DFT results

r2SCAN + spin-orbit coupling predicts that mobile electrons in BaSrMgWO6 (space group F-43m, #216) has a Seebeck coefficient (1e+18 cm⁻³ doping, 900 K) of -795 μV K⁻¹, a Seebeck coefficient (1e+19 cm⁻³ doping, 900 K) of -597 μV K⁻¹, a Seebeck coefficient (1e+20 cm⁻³ doping, 900 K) of -399 μV K⁻¹ and a Seebeck coefficient (1e+21 cm⁻³ doping, 900 K) of -204 μV K⁻¹.

HSE06 + spin-orbit coupling predicts that mobile electrons in PtOF2 (space group Pca21, #29) has a maximum power factor per unit relaxation time (PF/τ) at 300 K of 6.1 ×10¹⁰ W/(m K² s), a maximum power factor per unit relaxation time (PF/τ) at 600 K of 15 ×10¹⁰ W/(m K² s) and a maximum power factor per unit relaxation time (PF/τ) at 900 K of 29 ×10¹⁰ W/(m K² s).